First-principles data

Formula & Space group & Case & Theory & Remark & Surface formation energy [J/m2] \\
\hline
CsKZnSn & Ama2 & (010) surface, 12.3 Å film & DFT (PBEsol) & - & 0.40 \\
AgAuPdSn & F-43m & (110) surface, 4.6 Å film & HISS & doubtful: it includes the strain energy of another functional's geometry & 0.79 \\
CaLaAsSe & R3m & (11-20) surface, 10.7 Å film & optB88-vdW & doubtful: it includes the strain energy of another functional's geometry & 1.16 \\
CaBi2O4 & C2/m & (110) surface, 13.3 Å film & SOGGA & doubtful: it includes the strain energy of another functional's geometry & 0.63 \\
NaHgPS$_4$ & I$\bar{4}$, tetragonal & (100) surface plane, 9.5 Å film & HISS & doubtful: it includes the strain energy of another functional's geometry & 0.12 \\
La5SnTe4 & I4/m & (100) surface, 10.2 Å film & mBEEF & doubtful: it includes the strain energy of another functional's geometry & 0.64 \\
YNiP$_2$ & I$\bar{4}$m2, tetragonal & (100) surface plane, 7.5 Å film & HSE06 hybrid DFT & doubtful: it includes the strain energy of another functional's geometry & 1.71 \\
Hf4IrAu & P4/mmm & (110) surface, 4.6 Å film & DFT-LDA & doubtful: it includes the strain energy of another functional's geometry & 2.28 \\
Nb$_2$CSb & R$\bar{3}$m, rhombohedral & (11$\bar{2}$0) surface plane, 11.4 Å film & MS-PBEl & doubtful: it includes the strain energy of another functional's geometry & 1.95 \\
PdAu & Pmma, orthorhombic & (100) surface plane, 7.0 Å film & EAM (force field) & - & 1.20 \\
Y$_2$Sc$_2$AlN$_5$ & C2/m, monoclinic & (100) surface plane, 18.8 Å film & DFT-LDA & doubtful: it includes the strain energy of another functional's geometry & 3.02 \\
NbAuAl & P$\bar{6}$m2, hexagonal & (11$\bar{2}$0) surface plane, 13.1 Å film & SevenNet-l3i5 (machine-learned potential) & - & 1.24 \\
ordered In$_{0.5}$Al$_{0.5}$Sb & P$\bar{4}$m2, tetragonal & (100) surface plane, 15.7 Å film & PET-OMAD-S (machine-learned potential) & - & 0.50 \\
Fe$_3$Ni$_7$ & C2/m, monoclinic & (110) surface plane, 13.4 Å film & DFT-LDA & doubtful: it includes the strain energy of another functional's geometry & 3.29 \\
Sc$_2$SbTe & R$\bar{3}$m, rhombohedral & (11$\bar{2}$0) surface plane, 4.1 Å film & DFT-LDA & doubtful: it includes the strain energy of another functional's geometry & 0.96 \\
Co2PdNi4 & R3m & (11-20) surface, 3.8 Å film & r2SCAN meta-GGA & doubtful: it includes the strain energy of another functional's geometry & 2.16 \\
Eu$_2$O$_2$S & P$\bar{3}$m1, trigonal & (10$\bar{1}$1) surface plane, 5.9 Å film & DFT (PBEsol) & - & 1.32 \\
K$_4$ZnSb$_2$ & R$\bar{3}$m, rhombohedral & (10$\bar{1}$0) surface plane, 6.9 Å film & r2SCAN+D3(BJ) & - & 0.50 \\
Gd$_2$Pd$_2$In & P4/mbm, tetragonal & (100) surface plane, 3.8 Å film & DFT (PBEsol) & - & 1.33 \\
K$_2$CuCoH$_6$ & P$\bar{3}$m1, trigonal & (11$\bar{2}$0) surface plane, 5.6 Å film & HSE06 hybrid DFT & - & 0.33 \\
HfPdSi & P2$_1$/m, monoclinic & (010) surface plane, 5.8 Å film & HSE12s & doubtful: it includes the strain energy of another functional's geometry & 2.38 \\
ordered Hg$_{0.5}$Zn$_{0.5}$S$_{0.25}$Te$_{0.75}$ & Cm, monoclinic & (010) surface plane, 10.8 Å film & HSE06 hybrid DFT & - & 0.14 \\
Pb$_3$Se$_2$Te & P2/m, monoclinic & (110) surface plane, 3.8 Å film & DFT-LDA & doubtful: it includes the strain energy of another functional's geometry & 0.65 \\
Mg$_3$La$_4$Ge & P4/mmm, tetragonal & (110) surface plane, 5.6 Å film & PET-MAD-S 1.6 (machine-learned potential) & - & 0.86 \\
HfPdZn$_2$ & F$\bar{4}$3m, cubic & (110) surface plane, 8.9 Å film & r2SCAN meta-GGA & - & 1.57 \\
Ba$_2$Ag & P$\bar{3}$m1, trigonal & (10$\bar{1}$0) surface plane, 8.2 Å film & HSE06 hybrid DFT & doubtful: it includes the strain energy of another functional's geometry & 0.37 \\
Sc$_3$Hf$_2$N$_4$ & C2/m, monoclinic & (001) surface plane, 13.4 Å film & r2SCAN meta-GGA & - & 2.14 \\
InAl4As3Sb2 & C2 & (100) surface, 18.8 Å film & HSE06 hybrid DFT & - & 1.17 \\
Hf$_4$NiAl & P4/mcc, tetragonal & (101) surface plane, 4.1 Å film & DFT-LDA & doubtful: it includes the strain energy of another functional's geometry & 2.26 \\
K$_2$OsO$_2$Cl$_4$ & I4/mmm, tetragonal & (101) surface plane, 5.4 Å film & r2SCAN meta-GGA & - & 0.09 \\
dipotassium hexafluoronickelate & Fm$\bar{3}$m, cubic & (110) surface plane, 11.4 Å film & DFT (PBEsol) & - & 0.19 \\
MnCoGa & I4mm, tetragonal & (110) surface plane, 10.4 Å film & HSE06 hybrid DFT & doubtful: it includes the strain energy of another functional's geometry & 1.36 \\